DFT results

Within LDA, C11b Cr$_{2}$Al (uniaxial strain ε = -2% along [100]) is found to have a density of states N(E) averaged over approximately E$_{F}$ ± 0.2 eV of 0.878 states/eV per atom and a ⟨v$_{F}$⟩ of 2.696 10⁵ m/s.